Simulation summary

interstitial H near the interface of SiO2 on Si0.5Ge0.5(001) strained to Si (4.0 Å into the Si0.5Ge0.5 from interface 2, bonded to 2 Si at charge +1, bonded to 1 Si at charge -1) was studied in TASK (remark: one site in one model; a metastable level in HSE06; the same calculation in HSE06 missed its lab check), where its thermodynamic charge-state transition energy (0/-1) from the valence band top of Si₀.₅Ge₀.₅ equals 0.10 eV. a Ge vacancy near the interface of pseudomorphic Si0.5Ge0.5 on Si(001) (3.5 Å into the Si0.5Ge0.5 from interface 1) was studied in HSE06 (remark: one site in one model; this method missed its lab check), where its thermodynamic charge-state transition energy (-1/-2) from the valence band top of Si₀.₅Ge₀.₅ equals 0.42 eV. Within TASK, interstitial hydrogen near the interface of a HfO₂/SiO₂ stack on Si₀.₅Ge₀.₅(001) strained to the Si lattice (located 1.3 Å into the amorphous SiO₂ film from interface 1, the upper (001) Si₀.₅Ge₀.₅ surface, attached to 1 Si at charge +1 and to 1 Si at charge -1) (remark: one site in one model; a metastable level in HSE06; its rebonding leaves an atom further out short of a bond; not converged with the cell's size; the same calculation in HSE06 missed its lab check) is found to have a thermodynamic charge-state transition energy (+1/0) from the valence band top of Si₀.₅Ge₀.₅ of 0.00 eV.